Computed values

Calculations on Zn incorporated on the Cu sublattice (7-fold site) in intermetallic SrHfCu₄Al₂ (P6̄m2, hexagonal) (1 in 16) with GGA-PBEsol yield a substitution energy of -0.06 eV. Calculations on Ni incorporated on the Rh sublattice (12-fold site) in intermetallic LaSc₂Rh₉ (C2/m, monoclinic) (1 in 27) with WC (remark: doubtful: it includes the strain energy of another functional's geometry) yield a substitution energy of -0.08 eV. Calculations on Zn substituting for Al (site 1 of 2) in Al4AsSb3 (I-42m) (1 in 16) with PET-OMat-S+D3(BJ) (machine-learned potential) yield a substitution energy of 0.50 eV. Calculations on As incorporated on the Te sublattice (next to 3 Ta) in TaW₃Se₆Te₂ (P3m1, trigonal) (1 in 6) with DFT-LDA (remark: doubtful: it includes the strain energy of another functional's geometry) yield a substitution energy of 0.57 eV. With HSE06 hybrid DFT, we obtain for Ta incorporated on the Hf sublattice in intermetallic HfPd₆Al (P4/mmm, tetragonal) (1 in 4) a substitution energy of 1.35 eV. Calculations on In incorporated on the Au sublattice in A15 Nb₃Au (1 in 8) with HSE06 hybrid DFT yield a substitution energy of 0.03 eV. With r2SCAN meta-GGA, we obtain for Ti substituting for Hf in HfNbWC3 (P3m1) (1 in 4) (remark: doubtful: the cells may differ in a second way, such as a distortion that only some of them made, so their differences needn't come from the stated change) a substitution energy of -0.16 eV. With PET-OMat-S (machine-learned potential), we obtain for B incorporated on the S sublattice in Zr₂PdS₄ (zirconium palladium sulfide) (I4₁/amd, tetragonal) (1 in 16) (remark: doubtful) a substitution energy of 4.06 eV. With PET-MAD-S 1.6 (machine-learned potential), we obtain for Ga incorporated on the Si sublattice in Hf₅Si₃ (hafnium silicide) (P6₃/mcm, hexagonal) (1 in 12) a substitution energy of 0.73 eV. Calculations on Mg incorporated on the In sublattice (site 2 of 2) in In₂Ga₆AsSb₇ (P1, triclinic) (1 in 6) with HSE06 hybrid DFT yield a substitution energy of 0.07 eV. Calculations on Ti incorporated on the Zr sublattice in ZrMnFeP₂ (zirconium manganese iron phosphide) (I4̄m2, tetragonal) (1 in 5) with PET-MAD-S 1.6 (machine-learned potential) yield a substitution energy of 0.90 eV. With GGA-PBEsol, we obtain for Al incorporated on the Si sublattice in Ba₂PtSi (barium platinum silicide) (Amm2, orthorhombic) (1 in 8) a substitution energy of 0.71 eV. With SCAN+rVV10, we obtain for Mo incorporated on the Al sublattice in zinc-blende AlP (1 in 27) (remark: doubtful: it includes the strain energy of another functional's geometry) a substitution energy of 3.26 eV. With GGA-PBEsol, we obtain for S incorporated on the Te sublattice (site 1 of 5) in MgCd₅SeTe₅ (Pm, monoclinic) (1 in 10) a substitution energy of -0.38 eV. With PET-OMat-S (machine-learned potential), we obtain for Ir substituting for Ni in L12 MnNi3 (Pm-3m) (1 in 24) a substitution energy of -0.02 eV. Calculations on Zr incorporated on the Ti sublattice in intermetallic Ti₂TaSn (P4₂/mmc, tetragonal) (1 in 16) with PET-OMat-S (machine-learned potential) yield a substitution energy of 0.07 eV. Calculations on Mg substituting for Ag in PtPd9Ag2 (P4/mmm) (1 in 4) with GGA-PBEsol yield a substitution energy of -1.91 eV. Calculations on Hf incorporated on the Ti sublattice (site 2 of 3) in intermetallic ScTi₅Co₆ (C2/m, monoclinic) (1 in 10) with r2SCAN meta-GGA yield a substitution energy of 0.15 eV. Calculations on Zn substituting for Ga in Pt4GaSn (P4/mmm) (1 in 4) with r2SCAN+SOC (remark: doubtful: it includes the strain energy of another functional's geometry) yield a substitution energy of 0.90 eV. Calculations on Si substituting for Ga (site 1 of 3) in In3Ga3Al2Sb8 (Cm) (1 in 9) with DFT-LDA (remark: doubtful: it includes the strain energy of another functional's geometry) yield a substitution energy of 1.17 eV. Calculations on Pt incorporated on the Nb sublattice in cubic Nb₃Sn (1 in 24) with r2SCAN+SOC (remark: doubtful: it includes the strain energy of another functional's geometry) yield a substitution energy of -1.11 eV. Calculations on Ga substituting for Zn in Cu2ZnSiS4 (Pmn21) (1 in 4) with r2SCAN meta-GGA yield a substitution energy of 1.64 eV. With TM, we obtain for S incorporated on the Se sublattice (site 1 of 2) in Pd₃Se₄ (palladium selenide) (R3̄m, rhombohedral) (1 in 16) (remark: doubtful: it includes the strain energy of another functional's geometry) a substitution energy of 0.12 eV. With HSE06 hybrid DFT, we obtain for Au incorporated on the Pd sublattice in intermetallic CaYRhPd (F4̄3m, cubic) (1 in 8) (remark: doubtful: it includes the strain energy of another functional's geometry) a substitution energy of 0.28 eV.